Calculated properties

According to r²SCAN, hexagonal Ba7Cl2F12 (P-6, no. 174) has a m_e* of 0.67 mₑ.